[r2SCAN] Nb (space group Im-3m), Be solute (remark: this method missed its lab check): Q_int (equilibrium, from the most stable site) = 1.62 eV
[HSE06 on r2SCAN+rVV10 geometries] t-ZrO2:Ga (P42/nmc) with 6.25% Ga on the cation sublattice and 1.56% charge-compensating V_O on the O sublattice, in-plane lattice fixed to the polar phase's (111) plane at +3% biaxial strain, most stable orientation of this phase, one Zr30Ga2O63 special quasirandom structure (remark: not checked against measurements; the polar phase is strongly distorted; the tetragonal cell is distorted, and is tetragonal only on average): offset of the highest occupied level from that of the polar Pca2_1 film, aligned at the anions = -0.12 eV, ΔE_CBM vs polar Pca21 film (anion alignment) = 0.19 eV
[TASK] O_i in the interface region of Al2O3 on As-terminated In0.5Ga0.5As(001), 0.2 Å into the In0.5Ga0.5As from interface 1, the upper As-terminated (001) face of In0.5Ga0.5As against Al2O3, bonded to 1 Al + 1 As at charge +2, bonded to 1 Al + 1 As at charge 0 (remark: one site in one model; includes a wider rearrangement of the stack; the same calculation in HSE06 missed its lab check): effective U for charge state +1 = -0.06 eV
[r2SCAN with a full core hole] amorphous In-Zn oxide (In:Zn = 2:1), O atom (neighbours Zn at 1.92 Å (which has 4 O), In at 2.07 Å (6 O), In at 2.09 Å (5 O)), defect-free, quenched sample 4, 1 eV broadening, energy scale calibrated to ZnO's measured peak (remark: not checked against measurements; a learned potential made the glass): O K-edge absorption intensity at the top of peak 1 of 3 (as a cross section) = 0.77 Mb, O K-edge absorption cross section at the 2nd of 3 peaks = 0.96 Mb, O K-edge absorption cross section at the 3rd of 3 peaks = 0.39 Mb
[RPBE//r2SCAN+rVV10] hydroxylated α-Al2O3(0001), with 15.3 bridging OH per nm², reaction O-H* + (O)2WF4* → (O)3WF3* + HF (later ligand exchange; following O-H* + WF6 → O-WF5* + HF and then O-H* + O-WF5* → (O)2WF4* + HF; the grafted W is bonded to two O and one OH of the surface), 1.37 nm² cell (remark: not checked against measurements): energy of the separated products relative to the initial state = 0.34 eV, best-site reaction energy to the separated products = 0.23 eV, energy change to the adsorbed products, before desorption = 0.18 eV, energy of desorption of the volatile reaction product = 0.16 eV
[PBEsol] Al3Sc (space group Pm-3m), randomly placed Zn atoms on Al sites, 2.9 per 100 lattice sites, or 4% of the Al sites: typical Zn–Zn NN distance = 5.19 angstrom, typical distance d(Zn–Sc) to the closest Sc atom = 2.89 angstrom, typical distance d(Zn–Al) to the closest Al atom = 2.85 angstrom, typical Sc–Sc NN distance = 4.06 angstrom, typical distance d(Sc–Al) to the closest Al atom = 2.87 angstrom, typical Al–Al NN distance = 2.87 angstrom
[r2SCAN ΔSCF] InP, N atom occupying a P lattice site next to the P vacancy, charge +3, atom: In with 1 N at 2.16 Å, 2 P at 2.53 Å and 1 In at 3.40 Å, 2.2 Å from the defect (remark: such values missed their lab check, which had only other elements; one k-point can split like atoms by about 0.3 eV): In 3d BE shift vs. pristine crystal = 1.38 eV, initial-state In 3d binding-energy shift with respect to the pristine crystal = 1.31 eV, screening contribution to the In 3d binding-energy shift with respect to the pristine crystal = 0.07 eV
[r2SCAN+rVV10] Ru(0001), with a quarter layer of O in hcp hollows (2×2), band of the antisymmetric Ru-C stretch of CH bonded to two C and Ru (the lower in wavenumber of 2 such; 3 modes per cell) at the reacting site after the step RuCp2 → C10H9Ru* + H* (RuCp2 dissociates at a C-H bond of a ring), 1.0 nm² cell (remark: the product may have lower forms): mean bond length ⟨r⟩ of the stretching bonds = 2.182 angstrom, Cartesian harmonic force constant k coupling the two atoms along their bond = 6.2 eV/Å², weight of the assigned motion in the band = 64 %
[transition-state theory on RPBE with r2SCAN+rVV10's prefactor] a single Fe adatom at an A step (with a square microfacet) of Ag(111) (remark: the same calculation in r2SCAN+rVV10 missed its lab check on barriers; only a scale, as the barrier is under 3 kT): terrace diffusion hop rate per path at 25 °C = 1.1e+11 s⁻¹, terrace diffusion hop rate per path at 100 °C = 2.1e+11 s⁻¹, terrace diffusion hop rate per path at 250 °C = 4e+11 s⁻¹, terrace diffusion hop rate per path at 400 °C = 5.8e+11 s⁻¹
[r2SCAN with semicore states] amorphous Ga-Zn oxide (Ga:Zn = 1:1), O atom (bonded to 3 Ga at 1.88 to 1.90 Å), defect-free, quenched sample 3 (remark: such values missed their lab check; a learned potential made the glass): electric quadrupole coupling constant C_Q of the O-17 nucleus = 5.32 MHz
[TASK on r2SCAN geometries] SiGe (F-43m) with Be on 3.12% of the Ge sites (7.3×10²⁰ cm⁻³), ordered alloy, periodic array of neutral dopants, at the undoped r2SCAN lattice, no spin-orbit coupling (remark: the same calculation in HSE06 missed its lab check): computed bandgap shift of the undoped host with the same number of holes and a uniform compensating background = 0.035 eV, optical effective mass m*_opt of the dopant-free host with as many holes and a uniform neutralizing background = 0.323 m₀, unscreened plasmon energy of the undoped host at matched hole density in a homogeneous neutralizing background = 2.50 eV
[ωB97X-D3(BJ)] transition structure for Cu(C2H5)I2 formation from CuI and CH3CH2I by gas-phase oxidative addition, on the S = 1 surface: breaking C–I bond length = 2.28 angstrom, MBO of the breaking C–I bond = 0.73, distance between the Cu and C atoms of the bond being made = 4.34 angstrom, Cu–C Mayer bond order (forming bond) = 0.13, distance between the Cu and I atoms of the bond being made = 2.48 angstrom, Cu–I Mayer bond order (forming bond) = 0.88
[HSE06] InGaZnO4 (space group P2/m), Al atom occupying a Zn lattice site next to the Zn vacancy, cation-ordered cell, M = 1 μB at charge 0, M = 0 μB at charge -1 (remark: one charge is never the lowest (negative U); such values missed their lab check): emission FWHM at 0 K for electron capture in charge state 0 = 0.51 eV
[r2SCAN] MgO, F atom occupying an O lattice site next to a H interstitial defect, charge 0, C3v symmetry, atom: the defect's F, with 1 H and 3 Mg as neighbours: Einstein frequency along the stiffest axis (all other atoms fixed) = 435 cm⁻¹, Einstein-oscillator wavenumber ν̃_E for one atom vibrating along its second-stiffest axis in an otherwise rigid lattice = 432 cm⁻¹, Einstein wavenumber along the softest principal axis (all other atoms fixed) = 432 cm⁻¹
[harmonic transition-state theory on RPBE//rev-vdW-DF2] reaction Ir(CH2CHCHCH2)(Cp)* → Ir(Cp)* + CH2CHCHCH2* on Ir(211) precovered with 7.7 NH per nm², periodic surface cell of 1.82 square nanometres (remark: the barrier may be too high, as the path starts above the reactants' lowest state; any barrier to entering the layer is left out; may be too fast, as any rise to the separated fragments isn't counted): log10(sr) at 300 °C, with sr the reactive sticking coefficient without blocking by the layer = -15.4
[rev-vdW-DF2//r2SCAN+rVV10] Ta(NMe2)5 adsorbed on hydroxylated wurtzite ZnO(10-10), with 3.0 terminal OH, 3.0 bridging OH and 3.0 H2O per nm², coverage 0.75 per nm², reacted: TaC10H31N5 (with H from the surface, on O) (remark: not checked against measurements; other products may be lower): reaction energy for chemisorption from the gas, with reaction at the surface (negative = exothermic) = -1.65 eV